Computed values

compound, case, functional, deformation energy of the surface [eV], adsorbate contribution to the deformation energy [eV], interaction energy of the deformed adsorbate and surface [eV], nonlocal dispersion contribution to the adsorption energy [eV], ΔZPE of adsorption [eV], highest adsorbate harmonic frequency [1/cm]
"CHF3 adsorbed on bare α-quartz SiO2(0001), closed by siloxane bridges", "coverage 0.70 per nm², intact", r²SCAN+rVV10, 0.00, 0.00, -0.26, -0.14, 0.02, 3149